{"formula": "initially bare Si(100), with buckled dimers (p(2×2)), then modified (added HCl: 0.8 per nm²)", "case": "recoil ejection of Cl from the surface, kick along the outward normal to the Cl atom, which has 1 Cl-Si bond to the surface and is outermost, 1.18 nm² cell at 0 K", "xc": "r2SCAN", "remark": "this method missed its lab check on differences between elements' cohesive energies", "neutral Cl removal energy at frozen geometry [eV]": 4.11}